Se2O5 (diselenium pentoxide) in #14; GW (G0W0@r2SCAN); theoretical minimum direct band gap 5.75 eV; quasiparticle residue at the top of the valence band 0.76; QP renormalization factor Z_CBM 0.80; theoretical band gap including spin-orbit coupling 5.74 eV; theoretical direct band gap with SOC 5.74 eV
SnZn3F8 in #8; r²SCAN; theoretical minimum direct band gap 4.50 eV; theoretical band gap including spin-orbit coupling 4.12 eV
MnMgCsCl6 in #5; HSE; theoretical minimum direct band gap 1.92 eV
Na2Cu2TeSe in P-6m2; HSE; theoretical minimum direct band gap 0.71 eV; theoretical band gap including spin-orbit coupling 0.52 eV; theoretical direct band gap with SOC 0.52 eV
Hf5Rb4O12 in #164; HSE; theoretical minimum direct band gap 5.22 eV; theoretical band gap including spin-orbit coupling 5.21 eV; theoretical direct band gap with SOC 5.21 eV
ordered K0.625Na0.375Br in #166; HSE; theoretical minimum direct band gap 5.51 eV; theoretical band gap including spin-orbit coupling 5.33 eV; theoretical direct band gap with SOC 5.33 eV
CrMn4O8 in #12; HSE; theoretical minimum direct band gap 2.46 eV
SeOCl2 in P21/c; HSE; theoretical minimum direct band gap 4.38 eV; theoretical band gap including spin-orbit coupling 4.32 eV